Computed values

Bi₂AgO₃F in P2₁/m by r2SCAN+D4 -> CBM effective mass 0.79 m0
zinc telluride ZnTe in R3̄m, sheet, 3L by HSE06+D3 -> CBM effective mass 0.11 m0
LiGeBiTe₃ in P3m1 by LDA -> CBM effective mass 0.23 m0
ScGeBiTe₄ in R3m by LDA -> CBM effective mass 0.45 m0
SrScAgTe3 in P21/m by MS2 -> CBM effective mass 0.47 m0
lithium zinc gallium selenide LiZn₂GaSe₄ in I4̄2m by PBEsol -> CBM effective mass 0.14 m0
CaSr₂BN₃ in P4/mmm by rev-vdW-DF2 -> CBM effective mass 0.31 m0
NbV3O10 in Pm by rev-vdW-DF2 (remark: doubtful) -> CBM effective mass 1.57 m0
Cs5CuBi2 in R-3m by r2SCAN -> CBM effective mass 0.19 m0
CaMgSbI in R-3m, sheet, 1 layer by rMS-RPBEl -> CBM effective mass 0.26 m0
Hf2PtS3Se3 in Cm, sheet, 2 layers by rVV10 (remark: doubtful) -> CBM effective mass 1.07 m0
As2O3 in C2, sheet, 3 layers by r2SCAN+D3(BJ) -> CBM effective mass 1.42 m0
Ag₃PTe₂S₂ in Pc by r2SCAN -> CBM effective mass 0.23 m0
WInTl₂O₃F₃ in R3 by PBEsol -> CBM effective mass 1.42 m0
hafnium tin platinum selenide HfSnPtSe₆ in R3, sheet, 2L by SOGGA -> CBM effective mass 1.08 m0
HfS2 in R-3m, sheet, 3 layers by r2SCAN+rVV10 -> CBM effective mass 0.44 m0
scandium indium gallium oxide Sc₂InGaO₆ in R3̄ by r2SCAN -> CBM effective mass 0.46 m0
Rb2OsO2F4 in C2/m by LDA (remark: doubtful) -> CBM effective mass 3.72 m0
In2GeS in I-42d by TASK -> CBM effective mass 0.07 m0
Ti4Au4AlTl3 in P-43m by r2SCAN -> CBM effective mass 0.77 m0
Cs₈S₂TeSe in C2/m by WC -> CBM effective mass 0.45 m0
Zn₂OSe in I4̄2d by r2SCAN -> CBM effective mass 0.13 m0
mercury zinc telluride HgZn₃Te₄ in Pmm2 by WC -> CBM effective mass 0.05 m0
Al₈P₅BiAs₂ in Pm by HLE17 -> CBM effective mass 0.34 m0